We ran harmonic transition-state theory on RPBE//rev-vdW-DF2 on the surface reaction SiCl₃I* → SiCl₃* + I* on the Ni-terminated δ-Ni₂Si(100) surface (axes b < a < c) and found that its log10 of the forward rate constant in s⁻¹ (200 °C) is 7.5, its log10 of the forward rate constant in s⁻¹ (300 °C) is 8.5, its log10 of the forward rate constant in s⁻¹ (400 °C) is 9.2, its log10 of the backward rate constant in s⁻¹ (300 °C, per site at unit coverages) is -4.8 and its log10 of the reaction probability per collision from the gas (300 °C) is -7.2.
When the reaction Ru(CH2CHCHCH)* → Ru* + CH2CHCHCH* on Ru(10-15) is calculated with harmonic transition-state theory on rev-vdW-DF2 (remark: this method missed its lab check on barriers), the log10 of the forward rate constant in s⁻¹ (200 °C) is 8.1, the log10 of the forward rate constant in s⁻¹ (300 °C) is 8.9, the log10 of the forward rate constant in s⁻¹ (400 °C) is 9.5 and the log10 of the backward rate constant in s⁻¹ (300 °C, per site at unit coverages) is 11.6.
When the reaction Ni(iPr-amd)2* → Ni(iPr-amd)* + iPr-amd* on Al/Ni-terminated NiAl(110) precovered with 0.6 iPr-amd per nm² (1.64 nm² cell, iPr-amd: N,N'-diisopropylacetamidinate) is calculated with harmonic transition-state theory on r2SCAN+rVV10//rev-vdW-DF2 (remark: the same calculation in rev-vdW-DF2 missed its lab check on clean surfaces' barriers; the barrier may be far too high, as the top wasn't joined to the reactant; no saddle, as the path falls straight to the products; may be too fast, as any rise to the separated fragments isn't counted), the log10 of the forward rate constant in s⁻¹ (200 °C) is 9.2, the log10 of the forward rate constant in s⁻¹ (300 °C) is 9.1 and the log10 of the forward rate constant in s⁻¹ (400 °C) is 9.0.
We ran harmonic transition-state theory on rev-vdW-DF2 on Co(CH₃CH(CH₂)NC(CH₃)NCH(CH₃)CH₃)* dissociating to Co* + CH₃CH(CH₂)NC(CH₃)NCH(CH₃)CH₃* on CoSi(100) terminated by both Co and Si (remark: this method missed its lab check on barriers; DFT didn't follow the whole path) and found that its log10 of the forward rate constant in s⁻¹ (200 °C) is 1.4, its log10 of the forward rate constant in s⁻¹ (300 °C) is 3.3, its log10 of the forward rate constant in s⁻¹ (400 °C) is 4.7 and its log10 of the backward rate constant in s⁻¹ (300 °C, per site at unit coverages) is 6.7.
We ran harmonic transition-state theory on RPBE//rev-vdW-DF2 on the elementary step CH₃CH₂C(C)O* + * → CH₃CHC(C)O* + H* on Mo(321) and found that its log10 of the forward rate constant in s⁻¹ (200 °C) is 6.7, its log10 of the forward rate constant in s⁻¹ (300 °C) is 7.8, its log10 of the forward rate constant in s⁻¹ (400 °C) is 8.5 and its log10 of the backward rate constant in s⁻¹ (300 °C, per site at unit coverages) is 7.5.
When the reaction Si(CH3)(N(C(CH3)(NCH3))(CH3))* → SiN(C(CH3)(NCH3))(CH3)* + CH3* on Cu(111) is calculated with harmonic transition-state theory on RPBE//rev-vdW-DF2, the log10 of the forward rate constant in s⁻¹ (200 °C) is -1.2, the log10 of the forward rate constant in s⁻¹ (300 °C) is 1.2, the log10 of the forward rate constant in s⁻¹ (400 °C) is 2.9 and the log10 of the backward rate constant in s⁻¹ (300 °C, per site at unit coverages) is 7.4.
When the reaction Al(CH2CHCH2)Cl2* → Al(CH2CHCH2)Cl* + Cl* on Al/Rh-terminated RhAl(110) is calculated with harmonic transition-state theory on rev-vdW-DF2 (remark: this method missed its lab check on barriers), the log10 of the forward rate constant in s⁻¹ (200 °C) is 11.3, the log10 of the forward rate constant in s⁻¹ (300 °C) is 11.7, the log10 of the forward rate constant in s⁻¹ (400 °C) is 11.9, the log10 of the backward rate constant in s⁻¹ (300 °C, per site at unit coverages) is 10.4 and the log10 of the reaction probability per collision from the gas (300 °C) is 0.0.
We ran harmonic transition-state theory on rev-vdW-DF2 on SiBr₃I* → SiBr₃* + I* on the Si-terminated TaSi₂(101̄2) surface (remark: this method missed its lab check on barriers) and found that its log10 of the forward rate constant in s⁻¹ (200 °C) is 10.9, its log10 of the forward rate constant in s⁻¹ (300 °C) is 11.2, its log10 of the forward rate constant in s⁻¹ (400 °C) is 11.4 and its log10 of the reaction probability per collision from the gas (300 °C) is -1.3.
We ran harmonic transition-state theory on optB88-vdW//rev-vdW-DF2 on the reaction CH2CHCCH* → CHCHCCH* + H* on Ir(211) (remark: the same calculation in rev-vdW-DF2 missed its lab check on barriers) and found that its log10 of the forward rate constant in s⁻¹ (200 °C) is 6.4, its log10 of the forward rate constant in s⁻¹ (300 °C) is 7.6, its log10 of the forward rate constant in s⁻¹ (400 °C) is 8.4, its log10 of the backward rate constant in s⁻¹ (300 °C, per site at unit coverages) is 5.6 and its log10 of the reaction probability per collision from the gas (300 °C) is 0.0.
We ran harmonic transition-state theory on RPBE//rev-vdW-DF2 on the reaction CF2CCHC(CF2)O* → CFCCHC(CF2)O* + F* on Al-terminated θ-CuAl2(001) and found that its log10 of the forward rate constant in s⁻¹ (200 °C) is 10.7, its log10 of the forward rate constant in s⁻¹ (300 °C) is 11.0, its log10 of the forward rate constant in s⁻¹ (400 °C) is 11.3 and its log10 of the backward rate constant in s⁻¹ (300 °C, per site at unit coverages) is -6.5.
We ran harmonic transition-state theory on RPBE//rev-vdW-DF2 on the surface reaction SiCl₃CH₃_ads → CH₃_ads + SiCl₃_ads on tetragonal WSi₂(112), Si termination (remark: only an estimate, as no saddle converged; the reactant is unbound in this method, so this means little) and found that its log10 of the forward rate constant in s⁻¹ (200 °C) is -9.5, its log10 of the forward rate constant in s⁻¹ (300 °C) is -5.6 and its log10 of the forward rate constant in s⁻¹ (400 °C) is -2.9.
When Ti(NH)Br* dissociation into TiBr* and NH* on the N/Ti-terminated TiN(100) surface is calculated with harmonic transition-state theory on r2SCAN+rVV10//rev-vdW-DF2 (remark: the same calculation in rev-vdW-DF2 missed its lab check on barriers; the saddle has no imaginary mode on a rigid slab), the log10 of the forward rate constant in s⁻¹ (200 °C) is -15.5, the log10 of the forward rate constant in s⁻¹ (300 °C) is -10.6, the log10 of the forward rate constant in s⁻¹ (400 °C) is -7.1 and the log10 of the backward rate constant in s⁻¹ (300 °C, per site at unit coverages) is 9.9.
When SiClF* → SiCl* + F* on the Si-terminated Mo₅Si₃(110) surface is calculated with harmonic transition-state theory on r2SCAN+rVV10//rev-vdW-DF2 (remark: the same calculation in rev-vdW-DF2 missed its lab check on barriers), the log10 of the forward rate constant in s⁻¹ (200 °C) is 2.4, the log10 of the forward rate constant in s⁻¹ (300 °C) is 4.2, the log10 of the forward rate constant in s⁻¹ (400 °C) is 5.4 and the log10 of the backward rate constant in s⁻¹ (300 °C, per site at unit coverages) is 7.4.
We ran harmonic transition-state theory on r2SCAN+rVV10//rev-vdW-DF2 on ligand dissociation AlH(N(CH₃)₃)* → AlH* + N(CH₃)₃* on the Al/Ir-terminated (110) facet of IrAl (remark: the same calculation in rev-vdW-DF2 missed its lab check on barriers; a bond is so stretched that an adsorbate may be little more than its pieces; the saddle has no imaginary mode on a rigid slab) and found that its log10 of the forward rate constant in s⁻¹ (200 °C) is 0.8, its log10 of the forward rate constant in s⁻¹ (300 °C) is 2.8 and its log10 of the forward rate constant in s⁻¹ (400 °C) is 4.2.
When Cl abstraction from Cp2ScCl* by Al(CH₃)₂Cl* yielding Cp2Sc* and Al(CH₃)₂Cl₂* on the Al/Sc termination of Al₃Sc(111) is calculated with harmonic transition-state theory on RPBE//rev-vdW-DF2 (remark: the path may rise further; only an estimate, as no saddle converged; further bonds break past the saddle), the log10 of the forward rate constant in s⁻¹ (200 °C, per site at unit coverages) is 3.0, the log10 of the forward rate constant in s⁻¹ (300 °C, per site at unit coverages) is 4.7, the log10 of the forward rate constant in s⁻¹ (400 °C, per site at unit coverages) is 5.9 and the log10 of the backward rate constant in s⁻¹ (300 °C, per site at unit coverages) is 10.5.
We ran harmonic transition-state theory on r2SCAN+rVV10//rev-vdW-DF2 on the reaction C2H4* → 2 CH2* on N-terminated ε-TaN(10-11) (remark: the same calculation in rev-vdW-DF2 missed its lab check on barriers) and found that its log10 of the forward rate constant in s⁻¹ (200 °C) is -4.0, its log10 of the forward rate constant in s⁻¹ (300 °C) is -1.1, its log10 of the forward rate constant in s⁻¹ (400 °C) is 1.0, its log10 of the backward rate constant in s⁻¹ (300 °C, per site at unit coverages) is -4.4 and its log10 of the reaction probability per collision from the gas (300 °C) is 0.0.
When the reaction Rh(cod)(Cp)* → Rh(Cp)* + cod* on Rh(111) precovered with 5.1 O per nm² (1.57 nm² cell, cod: 1,5-cyclooctadiene) is calculated with harmonic transition-state theory on optB88-vdW//rev-vdW-DF2 (remark: the same calculation in rev-vdW-DF2 missed its lab check on clean surfaces' barriers; DFT didn't follow the whole path; may be too fast, as any rise to the separated fragments isn't counted), the log10 of the forward rate constant in s⁻¹ (200 °C) is -2.8, the log10 of the forward rate constant in s⁻¹ (300 °C) is -0.2 and the log10 of the forward rate constant in s⁻¹ (400 °C) is 1.7.
We ran harmonic transition-state theory on r2SCAN+rVV10//rev-vdW-DF2 on the elementary step CH₂CHCH* → CHCHCH* + H* at the Al/Co-terminated (110) surface of CoAl (remark: the same calculation in rev-vdW-DF2 missed its lab check on barriers; the slab's lower magnetic state isn't used) and found that its log10 of the forward rate constant in s⁻¹ (200 °C) is 10.5, its log10 of the forward rate constant in s⁻¹ (300 °C) is 10.9, its log10 of the forward rate constant in s⁻¹ (400 °C) is 11.2 and its log10 of the backward rate constant in s⁻¹ (300 °C, per site at unit coverages) is 6.9.
When Ni(CH₂CHCH₂)(CH₂CHCH)* dissociation into Ni(CH₂CHCH₂)* and CH₂CHCH* on the Ni/Si-terminated NiSi(111) surface is calculated with harmonic transition-state theory on r2SCAN+rVV10//rev-vdW-DF2 (remark: the same calculation in rev-vdW-DF2 missed its lab check on barriers), the log10 of the forward rate constant in s⁻¹ (200 °C) is 12.4, the log10 of the forward rate constant in s⁻¹ (300 °C) is 12.4, the log10 of the forward rate constant in s⁻¹ (400 °C) is 12.4 and the log10 of the backward rate constant in s⁻¹ (300 °C, per site at unit coverages) is 7.2.
We ran harmonic transition-state theory on rev-vdW-DF2 on SiF₂I* dissociation to SiFI* + F* on Si-terminated RhSi(011), a MnP-type structure indexed with b < a < c (remark: this method missed its lab check on barriers) and found that its log10 of the forward rate constant in s⁻¹ (200 °C) is 10.0, its log10 of the forward rate constant in s⁻¹ (300 °C) is 10.4, its log10 of the forward rate constant in s⁻¹ (400 °C) is 10.7 and its log10 of the backward rate constant in s⁻¹ (300 °C, per site at unit coverages) is 7.0.
We ran harmonic transition-state theory on optB88-vdW//rev-vdW-DF2 on the reaction Mo(N(CH3)2)3(NH)* → Mo(HN(CH3)2)(N(CH3)2)2N* on Mo/N-terminated β-Mo2N(001) (remark: the same calculation in rev-vdW-DF2 missed its lab check on barriers) and found that its log10 of the forward rate constant in s⁻¹ (200 °C) is -1.8, its log10 of the forward rate constant in s⁻¹ (300 °C) is 0.7, its log10 of the forward rate constant in s⁻¹ (400 °C) is 2.5 and its log10 of the backward rate constant in s⁻¹ (300 °C) is 2.5.
When the reaction CH2NH2* → CH2NH* + H* on Si-terminated CoSi2(111) is calculated with harmonic transition-state theory on RPBE//rev-vdW-DF2, the log10 of the forward rate constant in s⁻¹ (200 °C) is 2.8, the log10 of the forward rate constant in s⁻¹ (300 °C) is 4.6, the log10 of the forward rate constant in s⁻¹ (400 °C) is 5.8 and the log10 of the backward rate constant in s⁻¹ (300 °C, per site at unit coverages) is 1.1.
We ran harmonic transition-state theory on optB88-vdW//rev-vdW-DF2 on the reaction N(CH3)3* → CH3N(CH2)CH3* + H* on Pt(111) (remark: the same calculation in rev-vdW-DF2 missed its lab check on barriers) and found that its log10 of the forward rate constant in s⁻¹ (200 °C) is 8.1, its log10 of the forward rate constant in s⁻¹ (300 °C) is 9.3, its log10 of the forward rate constant in s⁻¹ (400 °C) is 10.2, its log10 of the backward rate constant in s⁻¹ (300 °C, per site at unit coverages) is 8.2 and its log10 of the reaction probability per collision from the gas (300 °C) is 0.0.
We ran harmonic transition-state theory on r2SCAN+rVV10//rev-vdW-DF2 on the reaction CH3NH2* → CH2NH2* + H* on Sc/Si-terminated ScSi(010) (axes c < a < b) (remark: the same calculation in rev-vdW-DF2 missed its lab check on barriers; the program warned about an electronic state) and found that its log10 of the forward rate constant in s⁻¹ (200 °C) is 0.6, its log10 of the forward rate constant in s⁻¹ (300 °C) is 2.5 and its log10 of the forward rate constant in s⁻¹ (400 °C) is 3.9.
When I loss from SiIN(CH₃)₂* to give SiN(CH₃)₂* and I* on the Si-terminated (101̄1) facet of hexagonal-phase MoSi₂ is calculated with harmonic transition-state theory on r2SCAN+rVV10//rev-vdW-DF2 (remark: the same calculation in rev-vdW-DF2 missed its lab check on barriers; the saddle has no imaginary mode on a rigid slab), the log10 of the forward rate constant in s⁻¹ (200 °C) is 7.7, the log10 of the forward rate constant in s⁻¹ (300 °C) is 8.6 and the log10 of the forward rate constant in s⁻¹ (400 °C) is 9.3.
We ran harmonic transition-state theory on optB88-vdW//rev-vdW-DF2 on the surface reaction CCCCC_ads → CCC_ads + C2_ads on Mo₃Si(110), Si termination (remark: the same calculation in rev-vdW-DF2 missed its lab check on barriers; the barrier may be far too high, as the path may not begin at the reactant's lowest pose) and found that its log10 of the forward rate constant in s⁻¹ (200 °C) is -1.5, its log10 of the forward rate constant in s⁻¹ (300 °C) is 1.1, its log10 of the forward rate constant in s⁻¹ (400 °C) is 3.0 and its log10 of the backward rate constant in s⁻¹ (300 °C, per site at unit coverages) is 4.6.
We ran harmonic transition-state theory on r2SCAN+rVV10//rev-vdW-DF2 on the reaction CoCp(CO)2* → Co(cyclo[CCHCHCHCH])(CO)2* + H* on Co(0001) (remark: the same calculation in rev-vdW-DF2 missed its lab check on barriers; its magnetic state may differ from rev-vdW-DF2's; a lower path, on which other bonds change too, may exist) and found that its log10 of the forward rate constant in s⁻¹ (200 °C) is 5.1, its log10 of the forward rate constant in s⁻¹ (300 °C) is 6.5, its log10 of the forward rate constant in s⁻¹ (400 °C) is 7.6, its log10 of the backward rate constant in s⁻¹ (300 °C, per site at unit coverages) is 4.8 and its log10 of the reaction probability per collision from the gas (300 °C) is 0.0.
We ran harmonic transition-state theory on RPBE//rev-vdW-DF2 on the reaction TiI4* + Al* → TiI3* + AlI* on Al-terminated γ-TiAl(110) (remark: may include the slab's own magnetism; an adsorbed state has a lower form, perhaps behind a barrier; DFT didn't follow the whole path) and found that its log10 of the forward rate constant in s⁻¹ (200 °C, per site at unit coverages) is 9.8, its log10 of the forward rate constant in s⁻¹ (300 °C, per site at unit coverages) is 10.2 and its log10 of the forward rate constant in s⁻¹ (400 °C, per site at unit coverages) is 10.5.
When SiH₃Br* → SiH₃* + Br* on Si-terminated TiSi(210) (b < c < a) is calculated with harmonic transition-state theory on optB88-vdW//rev-vdW-DF2 (remark: the same calculation in rev-vdW-DF2 missed its lab check on barriers; it probably has a faster way to split), the log10 of the forward rate constant in s⁻¹ (200 °C) is 12.5, the log10 of the forward rate constant in s⁻¹ (300 °C) is 12.5, the log10 of the forward rate constant in s⁻¹ (400 °C) is 12.5, the log10 of the backward rate constant in s⁻¹ (300 °C, per site at unit coverages) is 10.2 and the log10 of the reaction probability per collision from the gas (300 °C) is 0.0.
When B–N bond scission in BN* to give B* and N* on CsCl-structured RuSi(110) with mixed Ru/Si termination is calculated with harmonic transition-state theory on rev-vdW-DF2 (remark: this method missed its lab check on barriers; the surface itself rearranges; only an estimate, as no saddle converged), the log10 of the forward rate constant in s⁻¹ (200 °C) is -1.7, the log10 of the forward rate constant in s⁻¹ (300 °C) is 0.8, the log10 of the forward rate constant in s⁻¹ (400 °C) is 2.6 and the log10 of the backward rate constant in s⁻¹ (300 °C, per site at unit coverages) is 8.5.
When the reaction Ti(N(CH3)2)4* + H* → Ti(N(CH3)2)3* + HN(CH3)2* on Al-terminated Al3Ti(110) is calculated with harmonic transition-state theory on rev-vdW-DF2 (remark: this method missed its lab check on barriers; only an estimate, as no saddle converged), the log10 of the forward rate constant in s⁻¹ (200 °C, per site at unit coverages) is 3.7, the log10 of the forward rate constant in s⁻¹ (300 °C, per site at unit coverages) is 5.5, the log10 of the forward rate constant in s⁻¹ (400 °C, per site at unit coverages) is 6.7 and the log10 of the backward rate constant in s⁻¹ (300 °C, per site at unit coverages) is -5.0.
We ran harmonic transition-state theory on RPBE//rev-vdW-DF2 on CH₃CH(CH₃)NCHCH* → CH₃C(CH₃)NCHCH* + H* on the Si-terminated NiSi₂(111) surface and found that its log10 of the forward rate constant in s⁻¹ (200 °C) is -2.4, its log10 of the forward rate constant in s⁻¹ (300 °C) is 0.2, its log10 of the forward rate constant in s⁻¹ (400 °C) is 2.1 and its log10 of the backward rate constant in s⁻¹ (300 °C, per site at unit coverages) is 11.0.